First-principles data

r²SCAN+rVV10 gives the C6H18N2O6S2Zn(110) surface (space group C2/c, monoclinic) (top layer H, then C, O (out of HO), H (out of HO), Zn and S) a surface energy of 1.12 J/m2.
r²SCAN with HSE06 band edges predicts that Er on Zr's site in ZrO2 (space group Pca21) has a zero phonon line (electron capture at charge 0) of 4.76 eV, a relaxation energy (electron capture at charge 0) of 1.04 eV, a mean phonon energy (electron capture at charge 0) of 53 meV, a lower bound on the Huang Rhys factor (electron capture at charge 0) of 19.6, a classical barrier to nonradiative capture (electron capture at charge 0) of 3.33 eV and an emission peak if radiative (electron capture at charge 0) of 3.72 eV.
DFT-HSE06 predicts that a magnesium self-interstitial (Mg_i) in BaMgTe2 (space group Pnma, orthorhombic) (remark: further charges may be stable) has a transition level above valence band (+2/+1) of 1.84 eV and a transition level below conduction band (+2/+1) of 0.11 eV.
r²SCAN+rVV10 gives a neutral vacancy on the antimony sublattice (VSb) in Na8SnSb4 (space group Fd-3m, cubic) (Sb-rich conditions) a formation energy of 1.42 eV.
r²SCAN with HSE06 band edges gives a zinc self-interstitial (Zn_i) in thortveitite-type dizinc pyrophosphate (remark: further charges may be stable) an emission width at 300 K (hole capture at charge 0) of 0.77 eV.
DFT-HSE06 gives the Ca4V2O9(0001) surface (space group P-3c1, trigonal) (top layer Ca, then 3 O, from the bulk band edges) an electron affinity of 0.87 eV.
r²SCAN+rVV10 gives NiIrSe4 (space group C2/m, monoclinic) a layer thickness between outermost nuclei of 2.72 Å, a layer spacing in the crystal of 5.03 Å and a shortest contact between layers of 3.23 Å.
DFT-r2SCAN predicts that the full-Heusler ScNi2In(100) surface (top layer ScIn, then 2 Ni) has a work function of 3.74 eV.
r²SCAN with HSE06 band edges predicts that S vacancy in AgCuHgSiS4 (space group I-4) (remark: further charges may be stable) has a transition level above valence band (+2/0) of 0.31 eV and a transition level below conduction band (+2/0) of 1.15 eV.
DFT-HSE06 gives diffusion of interstitial antimony in orthorhombic yttrium(III) fluoride (space group Pnma, orthorhombic) (q=-1) (remark: The r2SCAN search in 64 sites also met a path whose top is at only about 0.5 eV; The lowest form's or the saddle's largest moves, in the smaller cell and then in HSE06, add up to over 0.8 Å, so HSE06's value is less sure) a migration barrier (within the (0 1 0) plane) of 0.73 eV.
DFT-HSE06 gives the silicon–fluorine complex (Si_Ga–F_i) in wurtzite gallium mononitride (remark: F_i can rearrange into a lower defect) a binding energy (positive if they attract) (Si_Ga(+1) + F_i(-1) → Si_Ga–F_i(0)) of 0.48 eV.
r²SCAN+rVV10 predicts that the Sr5SeS4(101) surface (space group C2/m, monoclinic) (top layer Sr5SeS4, then Sr5SeS4) has a filled surface states above valence top of 0.11 eV and a tensile surface stress averaged over directions of 0.9 N/m.
DFT-r2SCAN gives a (101)-oriented surface of CoSn2 (cobalt distannide) (space group I4/mcm, tetragonal) (top layer Sn, then Co) an outer atoms move out from slab middle (Sn) of -0.01 Å.
r²SCAN with HSE06 band edges gives a vacancy on the magnesium sublattice (VMg) in MgCd2ZnO4 (space group Imma, orthorhombic) (growth conditions giving the lowest defect formation energy) a formation energy with Fermi level in mid gap of 2.83 eV.
DFT-HSE06 predicts that a configurationally random alloy of In0.489Al0.511As (space group F-43m, cubic) has a gaps to the conduction edge at other points (X) of 2.07 eV.
RPA+ on r²SCAN's orbitals gives diffusion of yttrium-site gallium via yttrium vacancies in bixbyite yttrium sesquioxide (q=-3) (remark: this method missed its lab check) a migration barrier (in all three dimensions) of 2.41 eV.